| Crystal | Case | Theory | Remark | Result |
|---|---|---|---|---|
| aqueous Ge–Si scission in a Ge(SiH3)(OH)2-SiH3 cluster used to model SiGe (H2O as the attacking species, F⁻ as the assisting anion) | 3 additional explicit H₂O, etchant at 1 mol L⁻¹, associative reaction path | ωB97M-V/C-PCM//B3LYP-D4 | this method missed its lab check | relative Gibbs energy of the pre-reactive complex (25 °C, separated reactants as zero) 11.7 kJ/mol; free energy of TS1 with respect to the isolated reactants at 25 °C (Ge–O formation with 3 H transfers) 78.5 kJ/mol; G(first intermediate, adduct) − G(separated reactants) at 25 °C 70.4 kJ/mol; free energy of the second transition state (Ge–Si bond breaking) relative to the isolated reactants at 25 °C 121.5 kJ/mol; G_rel of intermediate 2 after bond scission and attachment of a new group to the center (25 °C, reference: separated reactants) 118.1 kJ/mol; Gibbs free energy change from the separated reactants to the product complex at 25 °C -13.4 kJ/mol |
| aqueous reaction of H2O2 with GeH(GeH3)(OH)-GeH3 (a model cluster for germanium) that oxidizes the Ge–Ge bond | 3 extra explicit H2O, [etchant] = 1 M, multistep oxidation pathway | r2SCAN-D4/SMD//B3LYP-D4 | this method missed its lab check | relative Gibbs energy of the pre-reactive complex (25 °C, separated reactants as zero) 16.5 kJ/mol; free energy of TS1 with respect to the isolated reactants at 25 °C (Ge–O formation with 2 H transfers) 91.5 kJ/mol; ΔG of the adduct intermediate with respect to the separate reactants at 25 °C 80.6 kJ/mol; ΔG(TS2) vs. separated reactants (Ge–O forming, Ge–Ge and O–O breaking, 25 °C) 107.8 kJ/mol; Gibbs free energy change from the separated reactants to the product complex at 25 °C -354.4 kJ/mol |
| cleavage of the Si–Si bond in the Si cluster model Si(SiH3)2(OH)-SiH3 by H3PO4 in water | microsolvated by 3 additional H2O, c(etchant) = 1 mol/L, direct path without an adduct | PBE0-D3(BJ)/SMD//B3LYP-D4 | this method missed its lab check | relative Gibbs energy of the pre-reactive complex (25 °C, separated reactants as zero) 12.4 kJ/mol; Gibbs energy of the transition state relative to the separated reactants (Si-O forms, Si-Si breaks and H transfer, 25 °C) 120.7 kJ/mol; Gibbs free energy change from the separated reactants to the product complex at 25 °C -56.6 kJ/mol |
| aqueous Si(OSiH3)2(OH)-OSiH3 + HF reaction (Si–O cleavage, SiO2 cluster model) | 3 additional explicit H₂O, etchant at 1 mol L⁻¹, associative reaction path | DLPNO-CCSD(T)/CBS//B3LYP-D4 plus ωB97M-V/SMD solvation | this method missed its lab check | relative Gibbs energy of the pre-reactive complex (25 °C, separated reactants as zero) 36.2 kJ/mol; free energy of TS1 with respect to the isolated reactants at 25 °C (Si–F formation with 2 H transfers) 72.9 kJ/mol; G(first intermediate, adduct) − G(separated reactants) at 25 °C 59.4 kJ/mol; Gibbs free energy of the second intermediate (adduct) relative to the separated reactants at 25 °C 51.4 kJ/mol; Gibbs free energy change from the separated reactants to the product complex at 25 °C 22.0 kJ/mol |
| aqueous-phase acidic hydrolysis of the silicon–nitrogen bond by H3O⁺ in silicon nitride modeled as the Si(NH2)2(OH)-NH2 cluster | 3 additional explicit H₂O, etchant at 1 mol L⁻¹, associative reaction path | LC-ωPBE-D3(BJ)/SMD//B3LYP-D4 | this method missed its lab check | relative Gibbs energy of the pre-reactive complex (25 °C, separated reactants as zero) -21.9 kJ/mol; ΔG of TS1 for Si-O bond formation at 25 °C with respect to the separate reactants 0.2 kJ/mol; ΔG(TS2, 3 H transfers) vs. separated reactants at 25 °C -8.0 kJ/mol; Gibbs free energy of the second intermediate (adduct) relative to the separated reactants at 25 °C -85.7 kJ/mol; TS3 free energy vs. free reactants (Si-N bond rupture, 25 °C) -47.0 kJ/mol; Gibbs free energy change from the separated reactants to the product complex at 25 °C -127.6 kJ/mol |
| Si-Si bond cleavage in Si(OH)3-SiH3 (a cluster model of silicon) by F⁻ in aqueous solution | 1 further explicit water, etchant at 1 mol/L, associative path | r2SCAN-D4/SMD//B3LYP-D4 | this method missed its lab check; with so few waters the separated reactants lie too high, so the etchant seems too reactive | relative Gibbs energy of the pre-reactive complex (25 °C, separated reactants as zero) -24.0 kJ/mol; ΔG of TS1 for Si-F bond formation at 25 °C with respect to the separate reactants -0.7 kJ/mol; ΔG of the adduct intermediate with respect to the separate reactants at 25 °C -15.4 kJ/mol; ΔG‡ measured from the separated reactants at 25 °C (TS2: Si–Si scission and H transfer) -3.3 kJ/mol; Gibbs free energy change from the separated reactants to the product complex at 25 °C -113.1 kJ/mol |
| aqueous-phase rupture of the Hf–N linkage in Hf(OH)3-NHHf(OH)3, a molecular model of surface-oxidised hafnium nitride, by H2O2 whose O–O bond stays unbroken | pathway with the entering group first bound to the metal, at 1 M etchant with 3 more explicit waters | ωB97M-V/C-PCM//B3LYP-D4 | this method missed its lab check; includes the metal's uptake of water; the metal may hold too few waters; forms with a further bridge, which can be much lower, were left out | relative Gibbs energy of the pre-reactive complex (25 °C, separated reactants as zero) -189.0 kJ/mol; ΔG‡(TS1) vs. separated reactants (Hf–O formation + H transfer, 25 °C) -110.7 kJ/mol; free energy of intermediate 1 (bond not yet cleaved, new ligand other than water bound to the metal) at 25 °C with respect to the separated reactants -195.2 kJ/mol; ΔG(separated reactants → Int2) at 25 °C, with the bond still intact and a new ligand other than water on the metal -182.5 kJ/mol; Gibbs free energy change from the separated reactants to the product complex at 25 °C -281.1 kJ/mol |
| B–O bond cleavage in BF2-OSi(OH)3 (a borosilicate glass cluster model) by HF in aqueous solution | 3 additional explicit H₂O, etchant at 1 mol L⁻¹, associative reaction path | LC-ωPBE-D3(BJ)/SMD//B3LYP-D4 | this method missed its lab check | relative Gibbs energy of the pre-reactive complex (25 °C, separated reactants as zero) 17.2 kJ/mol; ΔG of the adduct intermediate with respect to the separate reactants at 25 °C -47.7 kJ/mol; Gibbs free energy change from the separated reactants to the product complex at 25 °C -37.4 kJ/mol |